With DFT (r2SCAN), we obtain for N in an interstitial position in OsAl [Pm-3m] (most stable position, N coordination: 2 Al + 4 Os) a d_min(N-Al) of 1.83 Å, a d_min(N-Os) of 2.14 Å and a distance between the N atom and the closest Al site of the perfect lattice of 1.50 Å.
With DFT (r2SCAN), we obtain for the CsCl-type RuAl Σ5(210)[001] STGB decorated with N interstitials (0.84 at/nm² of solute) a minimum N–Al separation of 1.87 Å, a minimum N–Ru separation of 2.08 Å and a Δδn (normal expansion, relative to clean GB) of 0.06 Å.
With DFT (r2SCAN), we obtain for N bound to the Sc vacancy in Al3Sc (scandium trialuminide) [Pm-3m] (N with 4 Al and 1 Sc neighbors) a d_min(N-Al) of 1.95 Å, a d_min(N-Sc) of 2.24 Å and a N–vacancy distance (vacancy on the nearest ideal Sc site) of 1.95 Å.